First-principles data

Formula & Symmetry & Theory & Minimum first-shell coordination distance d$_{min}$ of Be [Å] & Maximum first-shell Be–neighbour separation r$_{max}$ [Å] \\
\hline
monoclinic Cu$_2$BeBrCl$_3$ & No. 8 & HSE06 & 2.020 & 2.206 \\